Simulation summary

- In$_{5}$AlP$_{4}$As$_{2}$ (Pm), substitutional tin on the aluminum site (Sn$_\text{Al}$), on 1 of 4 sublattice sites: r²SCAN unit-cell edge length a 5.934 Å, lattice constant b 4.191 Å, c lattice constant 12.58 Å, average distance from the impurity site to the 4 nearest atoms 2.613 Å, per-atom volume change ΔV/V$_{0}$ 1.711 %
- CoPdNi$_{3}$ (Cm), (010) surface, slab thickness = 5.1 Å: r²SCAN average distance from each atom to its closest neighbor 2.375 Å, film thickness (nucleus to nucleus) 4.007 Å, shortest interatomic contact 2.327 Å